{"formula": "Ba2VN3", "sg": "Cmce", "case": "erbium-for-barium substitution, Wyckoff position 8f (0, 0.14, 0.58), at the chemical potential limit most favorable to the defect", "xc": "r²SCAN with HSE06 band edges", "remark": "further charges may be stable", "formation energy for EF in the middle of the band gap [eV]": 0.39}
{"formula": "Sn2Te5", "sg": "C2/m", "case": "(100) face, terminated by SnTe over Te", "xc": "r²SCAN+rVV10", "directionally averaged tensile surface stress [N/m]": -0.1}
{"formula": "stannite Cu2HgSnS4", "case": "vacant mercury site, optimal growth conditions for forming the defect", "xc": "r²SCAN with HSE06 band edges", "remark": "further charges may be stable", "formation energy (charge 0, Fermi level at VBM) [eV]": 1.95, "formation energy (charge -1, Fermi level at VBM) [eV]": 1.98, "formation energy (charge -2, Fermi level at VBM) [eV]": 2.12}
{"formula": "Cu2Ga2Te3S", "sg": "C2", "case": "vacant tellurium site, at (0, 0.73, 0), Wyckoff 2a", "xc": "r²SCAN+rVV10 with HSE06 band edges", "remark": "further charges may be stable", "(+2/0) transition level above the valence band [eV]": 0.12, "(+2/0) transition level below the conduction band [eV]": 1.36}
{"formula": "β-Li3BN2", "case": "native boron interstitial", "xc": "r²SCAN with HSE06 band edges", "remark": "further charges may be stable", "(+3/+1) transition level below the conduction band [eV]": 2.47, "(+1/0) donor level below the conduction band [eV]": 1.44, "(0/-1) acceptor level below the conduction band [eV]": 1.42, "(-1/-2) double acceptor level below the conduction band [eV]": 0.44, "(-2/-3) triple acceptor level below the conduction band [eV]": 0.04}
{"formula": "Zr2Cu", "sg": "I4/mmm", "case": "dilute-limit Al incorporation", "xc": "r²SCAN", "remark": "it replaces Cu", "solution energy referenced to the solute chemical potential at saturation [eV]": 0.60, "solute relaxation volume [Å³ per solute atom]": 5.9}
{"formula": "GaAl3N4", "sg": "P-43m", "case": "native aluminum interstitial, optimal growth conditions for forming the defect", "xc": "r²SCAN with HSE06 band edges", "formation energy (charge +3, Fermi level at VBM) [eV]": -1.12}
{"formula": "alpha-BaCu2S2", "case": "(210) face, terminated by Cu over Cu and Ba, from the bulk band edges", "xc": "r²SCAN", "electron affinity χ [eV]": 2.4}